First-principles data

Crystal	Space group	Functional	Remark	Enthalpy of formation [eV/atom]
TiSrLiH6	F-43m, cubic	RPBE	doubtful: it includes the strain energy of another functional's geometry	-0.21